Computed values

## tetragonal Al5Ni (110) in P4/mmm, No. 123, thickness t = 9.9 Å
PBEsol results
work function: 4.39 eV

## Pt3Ag2 in R-3m
EAM (force field) results
remark: without LO-TO splitting
highest zone-center phonon: 173 cm-1

## HfZn3Ga3 in R-3m, Pb substituting for Ga, 1 in 12
PET-MAD-S 1.6 (machine-learned potential) results
substitution energy: 0.84 eV

## rhombohedral N2Pd9Te16 in R3m, No. 160, dopants far apart
rev-vdW-DF2 results
remark: doubtful: it includes the strain energy of another functional's geometry
interaction energy of the pair (negative for attraction): -0.124 eV

## orthorhombic ordered Ba0.5Sr0.5NiZnGe2 in C222, No. 21
HSE06 results
formation energy: -0.39 eV/atom

## monoclinic CsHSe (010) in P21/m, No. 11, thickness t = 11.1 Å
mBEEF results
remark: doubtful: it includes the strain energy of another functional's geometry
surface energy: 0.19 J/m2

## tetragonal In5Ti2 in P4/mbm, No. 127, vanadium replacing Ti, 1 out of 8
r²SCAN results
density of states within about 0.4 eV of the Fermi level: 0.603 states/eV per atom

## TiPt2Al4 in R-3m, (0001) surface, 13.8 Å film
r²SCAN results
surface energy: 1.66 J/m2

## trigonal BaO6Ru2 (11-20) in P-31m, No. 162, thickness t = 7.9 Å
HSE06 results
remark: doubtful: this k-mesh is coarse for a metal
work function: 5.31 eV

## tetragonal Pd9V2Y in P4/mmm, No. 123, In replacing Pd (site 2 of 4), 1 out of 18
r²SCAN results
substitution energy: -0.66 eV

## cubic C6Cr23 in Fm-3m, No. 225, Ge replacing Cr (12-fold site), 1 out of 23
optB88-vdW results
density of states within about 0.4 eV of the Fermi level: 0.809 states/eV per atom

## Cd3Zn2S2Te3 in Imm2, (100) surface, 4.3 Å film
PET-OMAD-S (machine-learned potential) results
surface energy: 0.26 J/m2